r2SCAN meta-GGA run on (110) PdCrO₄ surface (I4₁md), slab thickness = 4.5 Å finished: ionization potential (IP) = 7.06 eV
HSE06 hybrid DFT run on Ti5Co6Ni (Immm), (001) surface, 17.8 Å film finished: work function = 4.49 eV